First-principles data

formula  space group  case  method  remark  result
hydrogenated amorphous silicon carbonitride (SiCN:H) with 21% H (modelled as Si46N32C26H28)  -  one Cl2 molecule, at one cell's lowest site, centred 2.6 Å from the nearest atom of the undisturbed glass, closest contact Cl to H 2.38 Å  r2SCAN on r2SCAN+rVV10 geometries  not checked against measurements; the glass is a bond-switching model; for the intact gas, which may also react with the glass  solution energy (from the free gas, negative if bound) -0.17 eV
wurtzite gallium nitride  -  titanium at an interstitial site, total spin moment of 1 μB in the +3 charge state and 2 μB in the +2 charge state  hybrid DFT (HSE06)  one vibration describes it poorly; such values missed their lab check  Huang Rhys factor (charge +3, from the geometry of charge +2) 36; effective phonon energy (charge +3, along the +3/+2 configuration coordinate) 19 meV; Huang Rhys factor (charge +2, from the geometry of charge +3) 47; effective phonon energy (charge +2, along the +3/+2 configuration coordinate) 20 meV; emission width at 0 K (hole capture at charge +2) 0.29 eV
diamond-cubic Ge  Fd-3m  O on Ge's site, neutral, O relaxed off the site  HSE06 (partly with r2SCAN force constants) + T-matrix and Boltzmann transport  the same calculation in r2SCAN missed its lab check; rough, as it's largely extrapolated to long waves; from a small supercell, whose images affect the defect strongly; rough, as an atom is too loosely held to be harmonic; rough, as it relaxed to another structure than r2SCAN's; that move may be an artifact of one k-point; rough, as its distortion may be an artifact of one k-point  lattice thermal conductivity at 300 K (1e21 defects/cm³) 5.96 W/(m K)
OH* on Al/Sc-terminated Al3Sc(111)  -  -  RPBE//rev-vdW-DF2  the same calculation in rev-vdW-DF2 missed its lab check  formation energy (against H2O(g) and H2(g)) -1.02 eV
niobium  Im-3m, No. 229  vacancy-trapped carbon, equilibrium vacancies, 1 bar CH4 + 1 bar H2, compound formation excluded  RPBE on rescaled r2SCAN geometries  not checked against measurements  log10 of the solubility in C atoms per host atom (100 °C) -26.4; log10 of the solubility in C atoms per host atom (400 °C) -11.7; log10 of the solubility in C atoms per host atom (800 °C) -4.6
interstitial N at the coincidence interface of tetragonal MoSi2(110) with β-Si3N4(0001)  -  Γ = 1/0.53 atoms/nm², 3:1 interface supercell, twisted by 29.9°, Si3N4 lattice strained 3.1% and 2.8%  DFT (r2SCAN)  not checked against measurements; an idealized interface, with no sites tried inside the Si3N4  segregation energy from an interstitial site in bulk MoSi2 (negative if bound) (most stable site) -3.78 eV
CH3CHNCH3 on the Sc/Si-terminated ScSi(010) surface (c < a < b setting)  -  -  optB88-vdW//rev-vdW-DF2  the same calculation in rev-vdW-DF2 missed its lab check; the program warned about an electronic state  adsorption energy (negative if bound) -1.66 eV; formation energy (against CH4(g), NH3(g) and H2(g)) 1.75 eV
short-circuited WN(0001)/Hf0.5Zr0.5O2(001)/WN(0001) capacitor with a polar Pca2_1 film and N-terminated electrodes  -  t_FE = 8 cation layers, ordered alloy, WN (NiAs type) strained to match the FE, single domain, abrupt electrode/FE interfaces, P = 0 for cubic fluorite  PBEsol in Quantum ESPRESSO on r2SCAN+rVV10 geometries  not checked against measurements; the electrode is strained by up to 7.2%; the relaxation didn't fully converge; an electrode reconstructed  out-of-plane electric field in the film (negative if it opposes the polarization) 8.0 MV/cm
α-cristobalite SiO2(101) surface with a single-silanol density of 4.9 nm⁻²  -  reaction O-H* + MoCl5 → O-MoCl4* + HCl (first ligand exchange), surface supercell of 1.63 nm²  RPBE//r2SCAN+rVV10  r2SCAN+rVV10 missed its lab check on barriers  activation barrier (from the adsorbed state) 0.65 eV; transition-state energy (relative to the separated reactants) 1.03 eV; reverse barrier (from an intermediate) 0.65 eV; overall barrier (largest rise from any state to a later one, desorption included) 1.03 eV
amorphous InGaZnO4 of low density (5.24 g/cm³)  -  O atom (neighbours Ga at 1.79 Å (which has 4 O), Ga at 1.82 Å (3 O), Zn at 1.96 Å (4 O); 2.84 Å from the defect) at an O vacancy (charge +1; the missing O was bonded to 1 Ga and 2 Zn; nearest metals Ga at 1.9 Å, Zn at 2.3 Å, Zn at 2.3 Å, Zn at 3.1 Å and In at 3.7 Å)  DFT (r2SCAN)  not checked against measurements; a learned potential made the glass; this form is never the stable one in HSE06  isotropic ¹⁷O hyperfine coupling -67.0 MHz; principal ¹⁷O hyperfine value (smallest in size) -56.6 MHz; principal ¹⁷O hyperfine value (middle in size) -57.0 MHz; principal ¹⁷O hyperfine value (largest in size) -87.4 MHz
amorphous In-Ga-Zn oxide (In:Ga:Zn = 2:1:1)  -  O atom (bonded to 2 In and 1 Ga; 3.98 Å from the defect) at interstitial H (charge -1; as a hydroxyl; nearest metals Ga at 2.4 Å, Zn at 2.5 Å, In at 2.6 Å, Zn at 2.7 Å and Ga at 3.1 Å)  LAK on r2SCAN geometries  such values missed their lab check; a learned potential made the glass; metals trap two of the electrons, and in HSE06 such forms are almost never as stable as charge +1; includes a lasting rearrangement of the glass  quadrupole coupling C_Q of ¹⁷O 4.26 MHz
amorphous In2O3  -  In atom (bonded to 4 O at 2.03 to 2.08 Å), pristine structure from quench run 2  DFT (r2SCAN)  such values missed their lab check, which had only other elements; a learned potential made the glass  quadrupole coupling C_Q of ¹¹⁵In 295 MHz; field-gradient asymmetry η 0.32
atomic Ir adsorbed on Ir(111)  -  -  rev-vdW-DF2  this method missed its lab check  formation energy (against Ir(s)) 1.83 eV
H at the Cu(111)/Ta-terminated rock-salt TaN(111) coincidence interface  -  Γ = 1/0.72 atoms/nm², 13:9 interface supercell, twisted by 13.9°, TaN lattice strained -2.3% and -2.3%  RPBE  the same calculation in r2SCAN missed its lab check; an idealized interface, with no sites tried inside the TaN; the partner has distorted; the conductor would break within itself first  Rice-Wang change in the work of separation per solute atom (negative if embrittling) (solute on the TaN fracture surface) -1.06 eV
amorphous Si3N4 surface with 4.3 NH2 nm⁻² and 4.3 NH nm⁻²  -  reaction N-H* + Ru(tmm)(CO)3 → N-Ru(CO)3(tmm·H)* (Ru(tmm)(CO)3 = tricarbonyl(trimethylenemethane)ruthenium) at a full inhibitor layer of butyltrihydroxysilane (bound by Si(nBu)(OH)3 + NH2* → SiC4H11O3* + NH3; 3.4 per nm²), cell footprint 1.16 nm², gas pressure set to 10 Pa  transition-state theory on r2SCAN+rVV10  not checked against measurements; from a constrained structure, not a true saddle; its edge-sharing tetrahedra may be unusually reactive; one patch of a glass that a learned potential made; the final products' energy is unknown; the slab has a lower form; with estimated vibrations  log10 of the net rate per site in s⁻¹, ignoring competing reactions (150 °C) -46.1; log10 of the net rate per site in s⁻¹, ignoring competing reactions (250 °C) -37.4; log10 of the net rate per site in s⁻¹, ignoring competing reactions (350 °C) -31.5
hydrogen-modified NiSi(010) (initially bare, 7.1 adsorbed H/nm², Pnma indexing with b as the smallest lattice constant)  -  cell area 1.13 nm²  r2SCAN+rVV10  a rebuilt layer, which a real surface needn't reach; the starting surface has a lower form  number of broken back bonds in the cell 4